A Se dopant on an O site (next to 4 La) in AgLa3O6 (space group P2/m, no. 10) (doped with 16.7% selenium) was studied in HSE06, where its calculated widest band gap in the vicinity of the Fermi level equals 2.139 eV and its calculated energy gap between occupied and unoccupied states equals 0.511 eV. an Al3NiRh2(110) slab (space group P4/mmm, no. 123) (d_slab = 8.4 Å) was studied in HISS, where its DOS within ~0.2 eV of E_F equals 0.297 states/eV per atom.